{"formula": "AgCu2NbTe4", "sg": "P-42m", "xc": "r2SCAN+rVV10", "net spin moment [Bohr magnetons per atom]": 0.00}
{"formula": "CsBe6Si9P15", "sg": "Cmcm", "xc": "HSE06", "computed electronic band gap [eV]": 1.64}
{"formula": "MoSeCl", "sg": "F-43m", "case": "H_i", "xc": "r2SCAN+rVV10, against HSE06's band edges", "EC − ED [eV]": 0.73, "acceptor level above the VBM [eV]": 0.97, "distance of the deepest charge transition level from the closer band edge [eV]": 0.73, "E_f(H_i⁺, EF = E_VBM) [eV]": 1.27}
{"formula": "V5Ni2Ru", "sg": "Pmm2", "xc": "r2SCAN", "computed electronic band gap [eV]": 0.00}